Computed values

With r2SCAN+rVV10, we obtain for Cs3Pb4Cl12 (Im-3, No. 204) an average Bader volume of Cs of 40.6 Å^3, an average Bader volume of Pb of 22.2 Å^3 and an average Bader volume of Cl of 34.6 Å^3.

With r2SCAN, we obtain for Ca3RhN3 (P6_3/m, No. 176) an average Bader volume of Ca of 13.2 Å^3, an average Bader volume of Rh of 20.2 Å^3 and an average Bader volume of N of 17.9 Å^3.